{"compound": "Mg3CdTe4", "space_group": "P-43m", "system": "Bi on Te's site, an ordered alloy, in the growth that favours it most, with chemical potentials relative to the elements of 0 eV for Bi and -1.03 eV for Te", "method": "r2SCAN+rVV10 with HSE06 band edges", "remark": "the defect may not keep this charge in a larger cell; an unsure finite-size correction; not checked against measurements", "formation energy with Fermi level at valence band top (charge +4) [eV]": 1.07}
{"compound": "tungstia (WO3)", "space_group": "No. 14", "system": "O-site N (N_O), on the 4e site with 2 W neighbours at a mean 1.97 Å, with the pure elements as reservoirs", "method": "HSE06", "remark": "an unsure finite-size correction; not checked against measurements", "formation energy with Fermi level at valence band top (charge +7) [eV]": -5.53}